Computed values

r²SCAN gives As solute atom at an Ru lattice site, coherent TB on (10-12), in Ru [P63/mmc, no. 194] (remark: not checked against measurements; the reference site may not be converged) a segregation energy E_seg at the fault-plane site with the smaller atomic volume, negative if segregation is favourable of -1.060 eV. PBEsol gives a 5-atom Mo cluster on bare GaN(10-10) (lowest form found, unreacted with the surface) (remark: the same calculation in r2SCAN+rVV10 missed its lab check; rests on an intact structure that is metastable against reacting with the surface) a single-atom removal energy, referenced to an isolated adatom on the surface of 2.25 eV and a fragmentation energy into adsorbed clusters of 3 and 2 atoms of 1.98 eV. DD-PBE0 predicts that a-In-Ga-Zn-O (In:Ga:Zn = 1:3:2) containing an O_i defect (settles as a peroxide anion when the defect charge is 0, O coordination 1.87 Å (Ga) and 2.07 Å (Zn), partner O coordination 2.19 and 2.25 Å (both In)) (remark: a learned potential made the glass; not checked against measurements, and a related check on crystals missed; one site in one model) has a (0/-2) thermodynamic transition level below the conduction band edge of 1.72 eV and a (0/-2) thermodynamic transition level above the valence band edge of 2.18 eV. transition-state theory on optB88-vdW//r2SCAN+rVV10 (no better than guessing on published processes) gives the initial uptake of tricarbonyl(trimethylenemethane)ruthenium after the inhibitor acetylacetone (enol) (100 Pa; a full layer wherever it stays) on bare W(110) versus amorphous SiO2 with 4.1 OH per nm² (precursor at 10 Pa) (remark: r2SCAN+rVV10 missed its lab check on sticking probabilities; first steps on ideal surfaces, not a film's selectivity; one patch of a glass that a learned potential made; the limits are for a further step that takes 1 s or no time; the reference surface relaxed to a lower form; the slab has a lower form; this approach missed its lab check on selectivity; uptake on W(110) is rough) a lower bound on log10(r_uptake on W(110) / r_uptake on SiO2) at 250 °C of -23.4, a lower bound on log10(r_uptake on W(110) / r_uptake on SiO2) at 350 °C of -20.0, an upper limit of log10 of the uptake rate on W(110) over that on SiO2 at 250 °C of -21.2 and an upper limit of log10 of the uptake rate on W(110) over that on SiO2 at 350 °C of -16.1. TASK on r2SCAN geometries gives Ge (Fd-3m) doped with 1.56 at.% substitutional Tl (6.8×10²⁰ cm⁻³) (neutral dopants arranged periodically, fixed undoped r2SCAN cell, without spin-orbit interaction, Ec evaluated at L) (remark: the same calculation in HSE06 missed its lab check) an absorption-edge blueshift of the pristine host in the rigid-band approximation (RBA) at equivalent hole doping of 0.671 eV, an optical mass m_opt of the pristine host in the rigid-band approximation (RBA) at equivalent hole doping of 0.267 m0 and an unscreened intraband plasma energy ħω_p of the dopant-free host with the Fermi level rigidly shifted to the same hole density of 1.88 eV. rev-vdW-DF2 predicts that a freestanding buckled arsenene monolayer with one adsorbed Ti atom (remark: depends on the cell's size; not checked against measurements) has a binding energy of the free neutral atom to the sheet (positive if bound) of 4.37 eV. r2SCAN-D4//ωB97X-D3(BJ) gives the gas-phase dissociative ionization e⁻ + SnF3Br → SnF3 + Br⁺ + 2 e⁻ (remark: not checked against measurements) a reaction threshold energy from thermochemistry at 0 K of 14.83 eV. r2SCAN+rVV10 gives the reaction Si-O + H2O → Si-OH + H-O of one molecule with one Si-O bond in amorphous Si2N2O (at one 1.61 Å bond picked as typical, with the attacked Si bonded to 3 O and 1 N, and the leaving O to 2 Si at an angle of 122° to the bond, at the transition state) (remark: a learned potential made the glass; the attacked bond doesn't fully break) a QTAIM charge of the attacked Si center of 3.21 e, an atoms-in-molecules (AIM) net charge of the leaving oxygen of -1.55 e, a net Bader charge on the reacting molecule's O of -1.36 e and a net Bader charge on the transferring H of 0.62 e. binary-encounter-Bethe (BEB) theory on Hartree-Fock orbitals with an ωB97M-V threshold predicts that gaseous Ti(NHMe)4 (name: tetrakis(methylamido)titanium) (remark: not checked against measurements; Hartree-Fock's electronic state may differ from DFT's) has a maximum total electron ionization cross section σ_max of 25.0 Å² and an electron energy at the ionization cross section maximum of 76 eV. ωB97M-V//ωB97X-D3(BJ) predicts that gaseous TiCl3(acac) (name: (acetylacetonato)trichlorotitanium) has a weight of Ti-centered 3d orbitals in the relaxed anion's excess-electron orbital of 75 %, a weight of Cl-centered 3p orbitals in the relaxed anion's excess-electron orbital of 13 %, a proportion of the additional electron's orbital in the relaxed negative ion not described by the free atoms' occupied shells of 8 % and a r_rms of the extra electron's orbital in the relaxed anion of 1.3 Å. r²SCAN predicts that annealed fcc Cu(100) surface with 7.8 randomly deposited O atoms per nm² (mean value from 2 model surfaces, 102 Å² per periodic surface cell) (remark: not checked against measurements) has a share of surface-reflected electrons that conserve k∥ of 0.23 and an interband reflection fraction for electrons of 0.00. HSE06 ΔSCF on r2SCAN+rVV10 geometries predicts that an N atom (bonded to H and 2 C, and to Al of the surface; donating an H bond to N) of intact adsorbed HNMe2 on clean AlN(10-10) (adsorbate coverage of 1.08 per nm²) (remark: its lab check passed, but had no case like this) has a N 1s BE (vs. E_vac of the adsorbate-free surface, one-point calibration to experiment) of 405.34 eV and a N 1s chemical shift referenced to the substrate's own N 1s line of 4.22 eV. r²SCAN predicts that SiGe (F-43m) with Sb replacing 1.56% of the Si atoms (3.7×10²⁰ cm⁻³) (ordered alloy, periodically repeated neutral dopants, lattice constants fixed at the undoped r2SCAN values, no SOC) (remark: the same calculation in HSE06 missed its lab check) has a Fermi level position above the VBM of 0.909 eV, a m*e,opt of 0.336 m0 and a Drude plasma frequency of 1.23 eV. HSE06 gives a substitutional zirconium impurity at the aluminum site in alpha-Al2O3 (charge 0, spin 1/2, about C1 symmetry, nucleus: Zr with 6 O at 1.99 to 2.19 Å, part of the defect and with the most spin) (remark: not checked against measurements) a ⁹¹Zr quadrupole coupling constant CQ of -51.8 MHz and an electric field gradient asymmetry parameter of 0.35. PBEsol gives Al at the coincidence interface of Ru(0001) with Ti-terminated TiN(111) (one solute atom per 1.01 nm², matched at 16:13 surface cells, rotated by 13.9°, TiN strained by 0.3% and 0.3%) (remark: the same calculation in r2SCAN missed its lab check; an idealized interface, with no sites tried inside the TiN; the conductor would break within itself first) a free-surface minus interface segregation energy per solute atom (Rice-Wang, negative = embrittling), with the solute on the Ru fracture surface of -0.78 eV. transition-state theory on r2SCAN+rVV10 predicts that trimethoxy(propyl)silane adsorbed on amorphous HfO2 with 6.7 OH per nm² (1.19 nm² cell, gas at 10 Pa) (remark: not checked against measurements; one patch of a glass that a learned potential made) has a log10 of the fractional coverage of physisorbed or chemisorbed intact molecules in equilibrium with the gas at 250 °C, not counting reactions of -2.7. r²SCAN predicts that a •Al≡N3 center near the Si3N4 interface with polar Al0.25Ga0.75N surfaces (in Al0.25Ga0.75N, 0.7 Å from the metal-polar Al0.25Ga0.75N(0001)/Si3N4 interface (no. 1)) (remark: one site in one model; one charge is only metastable; the same calculation in HSE06 failed its lab check on Si and SiC) has a Fermi level position above the Al0.25Ga0.75N VBM where the stable charge state changes between 0 and -1 of 3.41 eV. DD-RSH-CAM predicts that Ru on Ta's site in Ta3N5 [Cmcm] (on the 8f site with 6 N neighbours at a mean 2.09 Å) has a minimum Ru–N interatomic distance in charge state +3 of 1.94 Å, a Δr(Ru) from the lattice site, q = +3 of 0.13 Å, a minimum Ru–N interatomic distance in charge state 0 of 1.92 Å, a Δr(Ru) from the lattice site, q = 0 of 0.04 Å, a minimum Ru–N interatomic distance in charge state -1 of 1.99 Å and a Δr(Ru) from the lattice site, q = -1 of 0.08 Å. HSE06 + transition-state theory with a kT/h prefactor gives a regular Si-N bond near the interface of Si3N4 on the polar faces of GaN (1.1 Å into the amorphous Si3N4 from interface 2, the N face, (000-1), of GaN against Si3N4, total charge 0, reaction: Si-N + HF → Si-F + H-N) (remark: one path at one site in one model; the bonds that change differ from those named; may include a change elsewhere in the stack; not checked against measurements) a common logarithm of the forward rate coefficient in s⁻¹, with zero-point correction, at 125 °C of -23.8, a common logarithm of the forward rate coefficient in s⁻¹, with zero-point correction, at 400 °C of -8.6, a decadic logarithm of the ZPVE-corrected rate constant of the reverse reaction in s⁻¹ at 125 °C of -27.9 and a decadic logarithm of the ZPVE-corrected rate constant of the reverse reaction in s⁻¹ at 400 °C of -11.0. transition-state theory on RPBE//r2SCAN+rVV10 gives the etch step CH2F2(g) → CH2F (on 1 O) + F (on 1 Zr) (CH2F2 breaking its C-F bond) on clean (-111) face of ZrO2 in the monoclinic phase (periodic slab with a lateral area of 1.33 nm²) (remark: not checked against measurements) a log10 of the rate of passage through the TS in s⁻¹ per free site from the gas-phase reactant at 1 Torr and 25 °C of -23.9, a log10 of the rate of passage through the TS in s⁻¹ per free site from the gas-phase reactant at 1 Torr and 250 °C of -13.1 and a log10 of the rate of passage through the TS in s⁻¹ per free site from the gas-phase reactant at 1 Torr and 600 °C of -7.0. LC-ωPBE-D3(BJ)/SMD//B3LYP-D4 with no outer waters gives the aqueous conversion of [Ga(C2H4NO2)(H2O)4]²⁺ (octahedral, singlet, ligand bound by 1 O on N and 1 carbonyl O, protonated at amide N) to [Ga(C2H5NO2)(OH)(H2O)4]²⁺ (octahedral, singlet, ligand bound by 1 carbonyl O, protonated at O on N and amide N) (balanced by liquid water; ligand, in any protonation state: acetohydroxamate) (remark: not checked against measurements) a standard Gibbs energy change (ΔG°, 25 °C) of 33.9 kJ/mol. transition-state theory on HSE06-D3(BJ)//r2SCAN+rVV10 predicts that the reaction [C2F3O2]* + MoO2Cl2 → Cl* + [C2F3O2]MoO2Cl at a full inhibitor layer of CF3COOH (bound by CF3COOH + NH2* → C2O2F3* + NH3; 3.4 per nm²) on amorphous Si3N4 with 4.3 NH2 and 4.3 NH per nm² (1.16 nm² cell, gas at 10 Pa) (remark: not checked against measurements; its edge-sharing tetrahedra may be unusually reactive; one patch of a glass that a learned potential made; the slab has a lower form; with estimated vibrations) has a log10 of the net turnover frequency in s⁻¹ at 250 °C, neglecting competing reactions of -13.2, a log10 of the net turnover frequency in s⁻¹ at 400 °C, neglecting competing reactions of -10.4 and a log10 of the net turnover frequency in s⁻¹ at 550 °C, neglecting competing reactions of -8.6. transition-state theory on HSE06-D3(BJ)//r2SCAN+rVV10 with a ωB97M-V cluster correction gives the etch step (*Si)Ge(OH)3 + HF(g) → *SiH + GeF(OH)3(g) (HF breaking the last Ge-Si back bond) on Si(111) surface with each topmost Si atom bonded to one H atom (periodic slab with a lateral area of 1.15 nm²) (remark: r2SCAN+rVV10 missed its lab check on barriers) a log10 of the rate of passage through the TS in s⁻¹ per free site from the gas-phase reactant at 1 Torr and 25 °C of -25.8, a log10 of the rate of passage through the TS in s⁻¹ per free site from the gas-phase reactant at 1 Torr and 250 °C of -14.0, a log10 of the rate of passage through the TS in s⁻¹ per free site from the gas-phase reactant at 1 Torr and 600 °C of -7.6, a log10(k/s⁻¹) for barrier crossing from the adsorbed state at 25 °C of -23.9, a log10(k/s⁻¹) for barrier crossing from the adsorbed state at 250 °C of -8.5 and a log10(k/s⁻¹) for barrier crossing from the adsorbed state at 600 °C of -0.3. ωB97M-V//ωB97X-D3(BJ) gives the gas-phase dissociation RuCpH(CO)2⁺ → RuCpH(CO) + CO⁺ (remark: not checked against measurements) a dissociation energy at 0 K of 8.79 eV. RPBE + transition-state theory with r2SCAN vibrations predicts that HfSi2 [Cmcm, no. 63] (Hf excess of 0.2 at.%) (remark: the same calculation in r2SCAN missed its lab check on diffusion in compounds; a lower path may exist) has an Arrhenius activation energy of the a-axis net-transport diffusion coefficient (not the tracer one) of Si at 300 °C of 1.36 eV, a base-10 logarithm of the net-transport diffusion coefficient of silicon along [100], as distinct from its tracer value, in cm²/s at 100 °C of -21.7, a base-10 logarithm of the net-transport diffusion coefficient of silicon along [100], as distinct from its tracer value, in cm²/s at 300 °C of -15.3 and a base-10 logarithm of the net-transport diffusion coefficient of silicon along [100], as distinct from its tracer value, in cm²/s at 400 °C of -13.5. r2SCAN molecular dynamics predicts that a primary Si recoil in SiC [P63mc, no. 186] (4H stacking, struck atom on one of the non-equivalent sites with 4 C first neighbours, 0 K cell of 192 atoms, knocked approx. 3° off the direction opposite a bonded neighbour, 69° from a first-neighbour direction, polar angle 69° from c, C atom 3.2 Å ahead along the recoil line and 1.6 Å off it) has a largest single-atom E_kin excluding the struck atom, following a recoil of 11.9 eV of 3.1 eV, a largest single-atom E_kin excluding the struck atom, following a recoil of 14.3 eV of 4.0 eV, a largest single-atom E_kin excluding the struck atom, following a recoil of 17.2 eV of 5.2 eV, a largest single-atom E_kin excluding the struck atom, following a recoil of 20.6 eV of 7.1 eV, a largest single-atom E_kin excluding the struck atom, following a recoil of 22.6 eV of 8.6 eV and a largest single-atom E_kin excluding the struck atom, following a recoil of 24.8 eV of 1.6 eV. rev-vdW-DF2 predicts that the loss of one Cl atom from adsorbed AlCl4 to the Al/Co-terminated CoAl(110) surface, leaving AlCl3* and Cl* (remark: the barrier may be too low, as DFT didn't follow the whole path) has a d(Al–Cl) at the transition state for the bond being cleaved of 3.00 Å, a magnitude of the imaginary vibrational wavenumber at the saddle point, slab kept rigid of 105 cm-1, a net Bader charge of the adsorbate at the transition state of -1.08 e and a zero-point energy contribution to the forward activation barrier of -0.01 eV. r2SCAN+rVV10 with spin–orbit coupling gives substitutional OH on the S site in a freestanding 2H-MoS2 monolayer (remark: such values missed their lab check) a (+1/0) thermodynamic transition level above the valence band edge of 1.23 eV, a (+1/0) thermodynamic transition level below the conduction band edge of 0.50 eV, a defect level ε(+1/0) with respect to the vacuum level of -4.89 eV, a (0/-1) thermodynamic transition level above the valence band edge of 2.13 eV, a (0/-1) thermodynamic transition level below the conduction band edge of -0.40 eV and a defect level ε(0/-1) with respect to the vacuum level of -3.99 eV. r2SCAN+rVV10 gives polar o-HfO2 with 6.25% of the cations replaced by La and 1.56% of the O sites left vacant as compensation ((111)-oriented film at -2% biaxial strain, single Hf30La2O63 special quasirandom structure) (remark: not checked against measurements) a tr(ε^S)/3 (static, relative) of 21.5, a through-thickness static dielectric constant at fixed strain of 23.7, a direction-averaged optical permittivity of 4.72, a low-frequency dielectric constant along [100], the long axis, at constant strain of 20.0, a b-axis static k value at fixed strain of 21.9 and a static dielectric constant parallel to the polarization axis c at constant strain of 22.5. LAK on r2SCAN geometries predicts that a Zn atom (bonded to 5 O at 1.91 to 2.24 Å) in amorphous InGaZnO_x (In/Ga/Zn molar ratio 5/1/3) (defect-free, melt-quenched sample 2) (remark: such values missed their lab check; a learned potential made the glass) has a QCC C_Q for Zn-67 of 20.8 MHz. ωB97M-V/C-PCM//B3LYP-D4 predicts that the splitting of the SiF-Si bond by HF2⁻ at a (111)-type corner atom of a water-solvated ten-atom silicon cage with dangling bonds saturated by hydrogen (microsolvated by 3 extra waters, 1 mol/L etchant, associative route) (remark: this method missed its lab check) has a ΔG of the reactant complex vs. separated reactants (25 °C) of 37.0 kJ/mol, a ΔG_TS1 relative to the sum of the isolated reactants (Si–F bond making, T = 25 °C) of 51.9 kJ/mol, a Gibbs free energy of the first intermediate (adduct) relative to the separated reactants at 25 °C of 35.0 kJ/mol, a relative Gibbs energy ΔG of INT2 (bond cleaved, incoming group bound to the central atom, 25 °C, separated reactants as zero) of 63.9 kJ/mol, a ΔG‡ of TS3 (step with 2 H transfers) with respect to the separated reactants at 25 °C of 88.6 kJ/mol and a Gibbs free energy of the product complex relative to the separated reactants at 25 °C of -83.5 kJ/mol. HISS predicts that F on O's site in amorphous In-Ga-Zn oxide (In:Ga:Zn = 1:2:1) (at an O site originally bonded to Ga at 1.82 Å, Ga at 1.90 Å, In at 2.20 Å, Fermi level at the conduction band minimum, against ½F2 and ½O2) (remark: a learned potential made the glass; not checked against measurements; one site in one model) has an E^f (q = +1) of -0.34 eV.